First-principles data

Task: estimate the HISS result for hexagonal Nb2BAs (P63/mmc).
Answer: calculated band gap E_g 0.00 eV

Q: What does HSE give for B19 WIr (+1.5% biaxial strain in the (100) plane, other dimensions held)?
A: The density of states within about 0.2 eV of the Fermi energy is 0.505 states/eV per atom, the average Fermi velocity is 6.215 10⁵ m/s, the E_strained − E_unstrained is 17.32 meV per atom and the mean in-plane stress (negative in compression) is 11.92 GPa.

Task: estimate the GGA-PBEsol result for GaAlB2N4 (Pm) (+3% biaxial strain in the (010) plane, other dimensions held).
Answer: E_strained − E_unstrained 31.11 meV per atom and mean in-plane stress (negative in compression) 19.14 GPa

Q: What does HSE give for Nb3TiC4 (Cmmm)?
A: The ΔE_f is -0.80 eV atom⁻¹.